a-InGaZnO4 (cooling rate 270 K/ps), Ga atom (bonded to 4 O; 3.54 Å from the defect) at an O vacancy (charge +2; the missing O was bonded to 3 In and 1 Ga; nearest metals In at 2.2 Å, In at 2.3 Å, Ga at 2.3 Å, In at 2.7 Å and In at 3.4 Å) by LAK on r2SCAN geometries (remark: such values missed their lab check; a learned potential made the glass; the structure isn't a minimum in HSE06) → NQCC C_Q for Ga-71 -17.4 MHz